Calculated properties

We ran r²SCAN on the (011̄1) surface of Co₂GaGe₂ (P3̄m1, No. 164) (NSP calculation) and found that its specific surface energy is 1.25 J m⁻².

When the (111) surface of Eu4H9 (I4/mmm) is calculated with r²SCAN, the specific surface energy is 0.67 J m⁻².

We ran r²SCAN on the (010) surface of ZnMoO₄ (C2/m, No. 12) and found that its specific surface energy is 0.35 J m⁻².

We ran r2SCAN+rVV10 on the (0001) surface of BiGaTeO₆ (P312, No. 149) (remark: may be polar) and found that its specific surface energy is 2.35 J m⁻².